Compound & Symmetry & Case & Method & Remark & Result \\
\hline
Cu₄AuSi & C2/m & neutral V_Si defect, 24-atom supercell & PBEsol & doubtful & D(E) averaged from about 0.4 eV below to about 0.4 eV above E_F 0.303 states/eV per atom \\
AlMn₂ & I4/mmm & Co_Mn defect, 1/18 substitution & r²SCAN+rVV10 & - & D(E) averaged from about 0.4 eV below to about 0.4 eV above E_F 0.804 states/eV per atom \\
NbTi₃C₂N₂ & R3m & Si_C defect (next to 6 Ti), 1/8 substitution & r2SCAN & - & D(E) averaged from about 0.4 eV below to about 0.4 eV above E_F 0.366 states/eV per atom \\
niobium monosulfide & P3m1 & In_Nb defect, 1/18 substitution & vdW-DF3-opt2 & - & D(E) averaged from about 0.4 eV below to about 0.4 eV above E_F 0.649 states/eV per atom \\
In₆As₅Sb & P1̄ & - & PBEsol & - & D(E) averaged from about 0.4 eV below to about 0.4 eV above E_F 0.474 states/eV per atom \\
Ir₂ScBa₃O₉ & P3̄m1 & K_Ba defect (site 1 of 2), 1/6 substitution & MS-PBEl & - & D(E) averaged from about 0.4 eV below to about 0.4 eV above E_F 0.354 states/eV per atom; DOS spin polarization near E_F -19.92 %; net spin magnetization integrated over the cell 6.981 Bohr magnetons; maximum atom-resolved spin moment 1.020 Bohr magnetons \\
AuCo₂Se₄ & I4₁/amd & Cl_Se defect, 1/16 substitution & HSE06 & - & D(E) averaged from about 0.4 eV below to about 0.4 eV above E_F 0.244 states/eV per atom \\
TiS & P63/mmc & - & MS-PBEl & - & D(E) averaged from about 0.4 eV below to about 0.4 eV above E_F 0.578 states/eV per atom \\
CaYRh2 & P4/mmm & neutral Rh vacancy, 32-atom cell & EV93 & - & D(E) averaged from about 0.4 eV below to about 0.4 eV above E_F 0.428 states/eV per atom \\
Fe2RhPd & P4/mmm & neutral Pd-on-Fe antisite, 32-atom cell & PBEsol & - & D(E) averaged from about 0.4 eV below to about 0.4 eV above E_F 0.891 states/eV per atom; DOS spin polarization near E_F 1.10 %; net spin magnetization integrated over the cell 2.874 Bohr magnetons; maximum atom-resolved spin moment 2.944 Bohr magnetons \\
Sn₄TaTi & I4/mcm & Zr_Ta defect, 1/4 substitution & rev-vdW-DF2 & - & D(E) averaged from about 0.4 eV below to about 0.4 eV above E_F 0.740 states/eV per atom \\
Pt₂Hf₂Sc & P4/mbm & - & LDA & - & D(E) averaged from about 0.4 eV below to about 0.4 eV above E_F 0.953 states/eV per atom \\